Calculated properties

We ran r2SCAN meta-GGA on a hexagonal BaPtSb(10-13) slab (P63/mmc) and found that its electron work function is 3.15 eV. When a tetragonal LaW4B4(110) slab (P42/n) is calculated with r2SCAN meta-GGA, the electron work function is 2.74 eV. We ran r2SCAN meta-GGA on a cubic NiZn3(211) slab (Pm-3m) (no spin) and found that its electron work function is 4.46 eV. When the (110) surface of Pd5Ge3 (C2/c) is calculated with r2SCAN meta-GGA, the electron work function is 4.67 eV. When a rhombohedral Ti6Ru7Al(10-10) slab (R-3) is calculated with r2SCAN meta-GGA, the electron work function is 4.22 eV. When a monoclinic ScTi5N3(010) slab (C2/m) is calculated with r2SCAN meta-GGA, the electron work function is 3.02 eV. We ran r2SCAN meta-GGA on a hexagonal RhSn(20-21) slab (P6/mmm) and found that its electron work function is 4.61 eV. When a tetragonal Mg3Pd13Si2(115) slab (P4/mmm) is calculated with DFT (PBEsol), the electron work function is 4.81 eV. We ran r²SCAN+rVV10 on the (011) surface of NiTe3 (Pnnm) (no spin) and found that its electron work function is 4.89 eV. When a tetragonal Mg2RhN2(001) slab (I4/mmm) is calculated with r2SCAN meta-GGA, the electron work function is 3.74 eV. When a hexagonal TaC(10-12) slab (P63/mmc) is calculated with r2SCAN meta-GGA, the electron work function is 3.78 eV. Measurements on TaC (Fm-3m) find a work function of 3.7 eV (approximate, in vacuum). When a rhombohedral Pt4Cu3(0001) slab (R-3m) is calculated with r2SCAN meta-GGA, the electron work function is 5.71 eV. We ran r2SCAN meta-GGA on the (001) surface of Ir5Si4 (P2/m) and found that its electron work function is 5.26 eV. We ran r2SCAN meta-GGA on a cubic RaPdSi(210) slab (P213) and found that its electron work function is 2.85 eV. We ran r2SCAN meta-GGA on a hexagonal Au2In3(10-10) slab (P63/mmc) and found that its electron work function is 4.04 eV. We ran r2SCAN meta-GGA on a tetragonal Ba2Ca2Cu3O8(001) slab (I4/mmm) and found that its electron work function is 3.00 eV.